Simulation summary

[DFT (r2SCAN)] Nb5GeB2 in I4/mcm: mean Bader charge (Nb) = 0.85 e, mean Bader charge (Ge) = -1.49 e, mean Bader charge (B) = -1.38 e
[r2SCAN+U] ZnNiF4 in Cmmm: quadrupole coupling size (Ni) = 4.63 MHz, highest NQR line (Ni) = 2.35 MHz
[r2SCAN+rVV10] Y8AuSb3Te4 in R-3m, 121Sb Mössbauer spectrum: isomer shift against InSb (Sb) = 1.62 mm/s, quadrupole coupling (Sb) = -0.74 mm/s, field gradient Vzz (Sb) = 1.68 ×10²¹ V/m², field gradient's asymmetry (Sb) = 0.03
[hybrid DFT (HSE06)] C13H14O6 in P-1: calculated band gap = 4.4 eV
[DFT (r2SCAN)] Hf2Nb4Ga3C3 in C2/c: nearest neighbours (Nb–C) = 2.17 Å, nearest neighbours (Hf–C) = 2.26 Å, nearest neighbours (Nb–Ga) = 2.83 Å
[DFT (r2SCAN)] La3TaO7 in Cmmm: electrons per atom (filled shells, O 2p) = 4.8, band centre from the valence band top (filled shells, O 2p) = -1.63 eV
[DFT (r2SCAN)] Sc3Nb2WC6 in C2/m: interband ε2 (0.5 eV) = 15, interband ε2 (0.75 eV) = 13, interband ε2 (1 eV) = 11, interband ε2 (1.25 eV) = 14, interband ε2 (1.5 eV) = 19, interband ε2 (2 eV) = 17
[DFT (r2SCAN)] NiPt3Al4 in R3: volume = 14 Å³ per atom
[hybrid DFT (HSE06)] CaZrIrO6 in P-31c: calculated least direct gap = 2.08 eV
[DFT (r2SCAN)] CuGa in C2/m: bulk over shear modulus = 2.02, longitudinal sound speed = 4.89 km/s, transverse sound speed = 2.67 km/s, mean sound speed = 2.98 km/s, Debye temperature = 369 K, minimum lattice thermal conductivity = 0.98 W/(m K)
[DFT (r2SCAN)] Sc2Ni3Si in P63/mmc: width of hyperbolic range = 0.00 eV, mean interband ε2 from 800 to 2500 nm = 42
[r2SCAN+rVV10] K3Pr3ZrS8 in R-3m: distance to the next valence band = 0.00 eV
[DFT (r2SCAN)] NbGa2 in Pnma: permittivity at 633 nm (ε1) = 12, permittivity at 633 nm (ε2) = 22
[DFT (r2SCAN)] CrMnCoSi in F-43m: states at the Fermi level = 0.29 per eV per atom
[r2SCAN+U] SrMnO(BO3) in Pnma: electron mass (along c) = 4.1 m_e, electron mass (along b) = 5.7 m_e, electron mass (along a) = 7.1 m_e
[r2SCAN+U] VF3 in I41/a: electron density of states mass = 3.5 m_e, effective density of conduction states at 300 K = 1.6e+20 per cm³, distance to the next conduction band of its spin = 0.19 eV, distance to the conduction bottom of the other spin = 1.35 eV, hole mass = 5.6 m_e, hole density of states mass = 3.4 m_e
[DFT (r2SCAN)] YScAu in Pnma: width of hyperbolic range = 0.00 eV, mean interband ε2 from 800 to 2500 nm = 27
[DFT (r2SCAN)] K2SrPa2O7 in I4/mmm: electron mass (in the ab plane) = 9.7 m_e
[r2SCAN+U] TlCoGaF6 in C2: nearest neighbours (Ga–F) = 1.90 Å, nearest neighbours (Co–F) = 2.04 Å, nearest neighbours (Tl–F) = 2.78 Å
[r2SCAN+rVV10] NaNpPo2 in R-3m: nearest neighbours (Np–Po) = 3.24 Å, nearest neighbours (Na–Po) = 3.30 Å
[DFT (r2SCAN)] CsIn5S8 in C2/m: hole mass (at 23° from [10−1]) = 0.81 m_e, hole mass (along b) = 1.6 m_e, hole mass (at 16° from [101]) = 3.3 m_e
[DFT (r2SCAN)] MnInAlS4 in Imma: nearest neighbours (Al–S) = 2.28 Å, nearest neighbours (Mn–S) = 2.57 Å, nearest neighbours (In–S) = 2.60 Å
[r2SCAN+rVV10] NiSbSe4 in P2/m: band centre from the Fermi level (filled shells, Se 4p) = -3.27 eV
[r2SCAN+rVV10] SrGeSe2 in Pmc21: elastic constant (C11) = 75.5 GPa, elastic constant (C12) = 36.3 GPa, elastic constant (C13) = 21.8 GPa, elastic constant (C22) = 71.1 GPa, elastic constant (C23) = 21.0 GPa, elastic constant (C33) = 85.3 GPa